Computed values

| Crystal | Case | Method | Remark | r(Zr_attacked–O_leaving) [Å] | Internuclear distance r between the attacked zirconium and the chlorine of the attacking molecule [Å] | Internuclear distance r from the transferred H to the Cl of the attacking molecule [Å] | Internuclear distance r from the migrating H to the leaving-group O [Å] |
|---|---|---|---|---|---|---|---|
| amorphous Zr2Al2O7 | reaction Zr-O + HCl → Zr-Cl + H-O of one molecule with one Zr-O bond, at one 2.18 Å bond picked as typical, with the attacked Zr bonded to 7 O, and the leaving O to 1 Al and 3 Zr at angles of 99°, 99° and 131° to the bond, in the product | r2SCAN+rVV10 | a learned potential made the glass; other bonds change too; the molecule falls apart with no barrier; the attacked bond doesn't fully break | 2.18 | 2.79 | 2.07 | 0.97 |